| Compound | System | Functional | Remark | Result |
|---|---|---|---|---|
| CrB-type vanadium monoboride | single-crystalline, (110) top surface, in-plane current with I ⟂ [001], specularity parameter p = 0 at all surfaces | r2SCAN + a Boltzmann size-effect model | not checked against measurements; its bulk resistivity comes from a calculation that missed its lab check | line resistivity at 295 K (5 nm CD, aspect ratio 1) 33.5 μΩ cm; line resistivity at 295 K (10 nm CD, aspect ratio 1) 21.3 μΩ cm; line resistivity at 295 K (20 nm CD, aspect ratio 1) 15.1 μΩ cm |
| hydrogen interstitial defect in amorphous In-Ga-Zn oxide of metal composition In:Ga:Zn = 1:4:1 | realization no. 8 of the 174-atom cell, electron chemical potential at the CBM, atomic reference ½H₂ | r2SCAN | a learned potential made the glass; the activation energy is too high, to judge by measurements | E_f + Em (lowest formation energy, long-range migration barrier), q = +1 0.64 eV |